Computed values

We ran PBEsol+DMFT on TiCo7Al8 (Cmmm) (middle pair) and found that its largest persistent d-electron local moment in the paramagnet is 0.595 Bohr magnetons and its largest instantaneous d-shell magnetic moment is 1.715 Bohr magnetons.
We ran r2SCAN+rVV10 on Mn-site Cr (8-fold site) in VMn₂Se₃ (Pm) (1 in 8) and found that its computed maximum bandgap in the neighbourhood of the Fermi energy is 0.332 eV and its computed HOMO-LUMO gap is 0.186 eV.
When Mn4AlFeCo2C8 (C2) is calculated with DFT-HSE06, the computed energy band gap is 0.00 eV.
When a (101)-oriented surface of Ta₄FeRh (P4/mcc) (5.9 Å film) is calculated with DFT-HSE06, the computed energy band gap is 0.00 eV.
We ran mTASK on a (001)-oriented surface of Zr₂Si (dizirconium silicide) (I4/mmm) (7.6 Å film) and found that its density of electronic states g(E) within roughly 0.2 eV on either side of the Fermi level is 0.912 states/eV per atom.
We ran DFT-HSE06 on MgBiO3 (R3) and found that its computed maximum bandgap in the neighbourhood of the Fermi energy is 2.176 eV and its computed HOMO-LUMO gap is 2.176 eV.
We ran DFT-HSE06 on Ir substituting for Pt (6-fold site) in PtI3 (C2/c) (1 in 8) and found that its computed maximum bandgap in the neighbourhood of the Fermi energy is 0.987 eV and its computed HOMO-LUMO gap is 0.000 eV.
When C substituting for N (next to 1 Mo and 5 Ta) in Ta3MoN4 (P2/m) (1 in 16) is calculated with PET-MAD-S 1.6 (machine-learned potential), the substitution energy is 0.98 eV.
We ran r2SCAN+rVV10 on the (001) surface of FeTeO3F (P21/c) (12.3 Å film) (remark: not the ground state; doubtful: it includes the strain energy of another functional's geometry) and found that its specific surface energy is 1.45 J m-2.
When a (100)-oriented surface of Ga₂BN₂P (Imm2) (6.4 Å film) is calculated with PBEsol+D3(BJ), the CBM depth below vacuum is 3.53 eV.
We ran HSE03 on Al-site Sn in Mg₆ZnAl (P6̄m2) (1 in 6) and found that its density of electronic states g(E) within roughly 0.4 eV on either side of the Fermi level is 0.342 states/eV per atom.
When LiBC (P-6m2) is calculated with DFT-r2SCAN, the C33 is 214.7 GPa, the C44 is 40.13 GPa and the ν (Hill average) is 0.186.
We ran DFT (LDA) on Co11Pb3Si2 (P4/mmm) and found that its magnetic moment is 0.50 μ_B/atom.
When Mo-site Fe (site 4 of 4) in ordered MoS₁.₇₅Te₀.₂₅ (P3m1) (1 in 12) is calculated with vdW-DF2 (remark: doubtful), the net spin magnetic moment per cell is 0.474 Bohr magnetons and the largest atomic spin magnetic moment is 0.251 Bohr magnetons.
We ran DFT-HSE06 on a neutral vacancy on the La sublattice in MgLa₂CoC (P4/mmm) (30-atom cell, from the pure elements) (remark: doubtful: it includes the strain energy of another functional's geometry) and found that its formation energy E_f is 1.42 eV.
We ran rVV10 on UCoGe (Pnma) (remark: doubtful: it includes the strain energy of another functional's geometry) and found that its formation energy per atom is -0.34 eV/atom.
We ran DFT-r2SCAN on Al3BP3As (Pmm2) and found that its formation energy per atom is -0.45 eV/atom.
We ran DFT-r2SCAN on Hf₆ZrNbN₈ (Cm) and found that its a-axis length is 5.540 Å, its unit cell dimension b is 3.199 Å and its cell length c is 20.91 Å.
We ran DFT-HSE06 on a neutral Ga self-interstitial in GaBP₂ (Pmc2₁) (32-atom cell) and found that its computed maximum bandgap in the neighbourhood of the Fermi energy is 0.496 eV, its computed HOMO-LUMO gap is 0.496 eV, its net spin magnetic moment per cell is 1 Bohr magnetons and its largest atomic spin magnetic moment is 0.099 Bohr magnetons.
We ran DFT (LDA) on Zr₅AlSb₃ (P6₃/mcm) and found that its density of electronic states g(E) within roughly 0.4 eV on either side of the Fermi level is 0.484 states/eV per atom.
When Au-site Pt in AuGa (Pnma) (1 in 16) is calculated with DFT-r2SCAN, the density of electronic states g(E) within roughly 0.4 eV on either side of the Fermi level is 0.245 states/eV per atom.
When Ag2In4AsPTe4 (C222) is calculated with BEEF-vdW, the shear sound speed (polycrystalline) is 1.648 km/s and the elastic-constant Debye temperature T_D is 170.8 K.
When the (110) surface of HfAuAg (P4/mmm) (9.9 Å film) is calculated with DFT-HSE06, the density of electronic states g(E) within roughly 0.2 eV on either side of the Fermi level is 0.304 states/eV per atom.
We ran DFT-r2SCAN on a neutral Ga-on-Te antisite defect in a sheet of ordered GaTe₀.₅Se₀.₅ (32-atom cell) (remark: doubtful) and found that its CBM depth below vacuum is 4.81 eV.
When a neutral vacancy on the Te sublattice (site 1 of 8) in ordered Cd₀.₈₇₅Zn₀.₁₂₅Te (P3m1) (48-atom cell) is calculated with optB88-vdW, the computed maximum bandgap in the neighbourhood of the Fermi energy is 0.603 eV and the computed HOMO-LUMO gap is 0.603 eV.
We ran vdW-DF-C09 on Si-site Ga (next to 1 Si, 5 Ti and 3 Zr) in Zr₂Ti₃Si₄ (P2₁/c) (1 in 16) and found that its density of electronic states g(E) within roughly 0.4 eV on either side of the Fermi level is 0.656 states/eV per atom.
When Li-site Na in CsLiHgTe₂ (I4̄m2) (1 in 5) is calculated with DFT-r2SCAN, the a-axis length is 4.693 Å, the cell length c is 15.80 Å, the average of the 4 shortest interatomic distances from the doping site is 3.012 Å and the ΔV/V (per-atom volumes) is 1.297 %.
We ran DFT-r2SCAN on Na₃Ba₂CaSb₂Bi (Amm2) and found that its hole effective mass (harmonic mean over directions) is 0.332 m0 and its E_mix (ref. Na₃Ba₃Sb₂Bi and Na₃Ca₃Sb₂Bi, both P6̄2m) is 4.090 meV/atom.
When a (010)-oriented surface of Ga₄BNP₄ (Cm) (5.4 Å film) is calculated with r2SCAN+D3(BJ)-ATM, the ionization potential is 5.59 eV.
When a neutral Si-on-Zr antisite defect in ZrRu₂Si₂ (I4/mmm) (25-atom cell, from the pure elements) is calculated with optB88-vdW (remark: doubtful: it includes the strain energy of another functional's geometry), the formation energy E_f is 3.80 eV.
We ran PET-OMat-S (machine-learned potential) on Co4Pt (I4/m) (remark: without LO-TO splitting) and found that its highest Γ-point phonon frequency is 234 1/cm.
When Se-site S (next to 4 Cr) in MgCr₅Se₈ (I4̄m2) (1 in 16) is calculated with MVS, the density of electronic states g(E) within roughly 0.4 eV on either side of the Fermi level is 0.293 states/eV per atom, the spin polarization near the Fermi level is 99.95 %, the net spin magnetic moment per cell is 32 Bohr magnetons and the largest atomic spin magnetic moment is 3.745 Bohr magnetons.